Compound; Space group; Functional; Remark; Energy of mixing from Cs2TlCl5 and Rb2TlCl5 in the I4mm structure [meV/atom]
ordered Cs0.5Rb1.5TlCl5; Pmm2; DFT (r2SCAN); doubtful: the cell and its end members may not have kept one structure; 0.739